Ti11CrGa6 (P-62m), double counting: fixed, bands: pbesol, kelvin: 600 by PBEsol+DMFT at 600 K with a fixed double counting, paramagnetic → paramagnetic DMFT band gap 0.0 eV, DMFT quasiparticle mass enhancement m*/mb 1.39, DMFT Sommerfeld coefficient Cel/T per formula unit 75.7 mJ/(mol K²), long-time μ_loc (DMFT) 1.46 μ_B, instantaneous on-site magnetic moment m_inst (DMFT) 2.67 μ_B
ScTi4Co3Pd12 (R3m, #160), u: 6.5, double counting: fixed, bands: pbesol, kelvin: 600 by PBEsol+DMFT at 600 K with U = 6.5 eV and a fixed double counting, paramagnetic → paramagnetic DMFT band gap 0.0 eV, DMFT quasiparticle mass enhancement m*/mb 1.91, DMFT Sommerfeld coefficient Cel/T per formula unit 91.9 mJ/(mol K²), maximum single-axis long-lived local moment of the paramagnetic phase from DMFT 0.79 μ_B, largest instantaneous local magnetic moment along one axis from DMFT 1.65 μ_B
Ti2Mn3Si (R-3m), double counting: fixed, bands: pbesol, kelvin: 600 by PBEsol+DMFT at 600 K with a fixed double counting, paramagnetic → paramagnetic DMFT band gap 0.0 eV, DMFT quasiparticle mass enhancement m*/mb 1.80, DMFT Sommerfeld coefficient Cel/T per formula unit 26.5 mJ/(mol K²), maximum single-axis long-lived local moment of the paramagnetic phase from DMFT 0.78 μ_B, largest instantaneous local magnetic moment along one axis from DMFT 2.18 μ_B
Mn2IrPd5 (P4/mmm, #123), double counting: fixed, bands: r2scan, kelvin: 600 by r2SCAN+DMFT at 600 K with a fixed double counting, paramagnetic → paramagnetic DMFT band gap 0.0 eV, maximum single-axis long-lived local moment of the paramagnetic phase from DMFT 4.08 μ_B, largest instantaneous local magnetic moment along one axis from DMFT 4.16 μ_B
Fe2AlC (P6_3/mmc, #194), double counting: fixed, bands: pbesol, kelvin: 600 by PBEsol+DMFT at 600 K with a fixed double counting, paramagnetic → paramagnetic DMFT band gap 0.0 eV, DMFT quasiparticle mass enhancement m*/mb 2.20, DMFT Sommerfeld coefficient Cel/T per formula unit 23.8 mJ/(mol K²), maximum single-axis long-lived local moment of the paramagnetic phase from DMFT 0.70 μ_B, largest instantaneous local magnetic moment along one axis from DMFT 1.84 μ_B
FeNi2 (Immm, #71), double counting: fixed, kelvin: 600 by r2SCAN+DMFT at 600 K with a fixed double counting, paramagnetic → paramagnetic DMFT band gap 0.0 eV
NiTi6N7 (C2/m, #12) by PBEsol+DMFT at 600 K with a fixed double counting, paramagnetic → paramagnetic DMFT band gap 0.0 eV, DMFT quasiparticle mass enhancement m*/mb 1.73, DMFT Sommerfeld coefficient Cel/T per formula unit 26.3 mJ/(mol K²), largest instantaneous local magnetic moment along one axis from DMFT 1.43 μ_B, maximum single-axis long-lived local moment of the paramagnetic phase from DMFT 1.08 μ_B
HfMn2B4 (Immm, #71), double counting: fixed, bands: r2scan, kelvin: 600 by r2SCAN+DMFT at 600 K with a fixed double counting, paramagnetic → paramagnetic DMFT band gap 0.0 eV, long-time μ_loc (DMFT) 1.52 μ_B, instantaneous on-site magnetic moment m_inst (DMFT) 2.37 μ_B
MnFe2 (Fd-3m, #227), double counting: fixed, bands: r2scan, kelvin: 600 by r2SCAN+DMFT at 600 K with a fixed double counting, paramagnetic → paramagnetic DMFT band gap 0.0 eV, maximum single-axis long-lived local moment of the paramagnetic phase from DMFT 3.52 μ_B, largest instantaneous local magnetic moment along one axis from DMFT 3.70 μ_B
MnFeAl4 (P4/mmm, #123) by r2SCAN+DMFT at 600 K with a fixed double counting, paramagnetic → paramagnetic DMFT band gap 0.0 eV, largest instantaneous local magnetic moment along one axis from DMFT 2.16 μ_B, long-time μ_loc (DMFT) 1.18 μ_B
ZrTi3Mn6Co2 (P3m1, #156), double counting: fixed, bands: pbesol, kelvin: 600 by PBEsol+DMFT at 600 K with a fixed double counting, paramagnetic → paramagnetic DMFT band gap 0.0 eV, DMFT quasiparticle mass enhancement m*/mb 2.78, DMFT Sommerfeld coefficient Cel/T per formula unit 141.6 mJ/(mol K²), maximum single-axis long-lived local moment of the paramagnetic phase from DMFT 1.78 μ_B, largest instantaneous local magnetic moment along one axis from DMFT 2.67 μ_B
HfNbC (Pmn2_1, #31) by r2SCAN+DMFT at 600 K with a fixed double counting, paramagnetic → paramagnetic DMFT band gap 0.0 eV, DMFT quasiparticle mass enhancement m*/mb 1.05, DMFT Sommerfeld coefficient Cel/T per formula unit 2.6 mJ/(mol K²), largest instantaneous local magnetic moment along one axis from DMFT 1.69 μ_B, maximum single-axis long-lived local moment of the paramagnetic phase from DMFT 0.07 μ_B